1. RuAl2 in Fddd, orthorhombic, -2% uniaxial deformation along [100]: PBEsol volume 13.6 A^3/atom